Computed values

Formula; System; Theory; Electron affinity [eV]; expt.
(110) rutile-type SiO₂ surface; 5.9 Å film; PBE+D3(BJ); 3.9; SiO2 (amorphous): electron affinity = 0.9 eV (300 K, approximate)
Si₃H; nanosheet, with Cl for the outermost H; r²SCAN; 4.7; -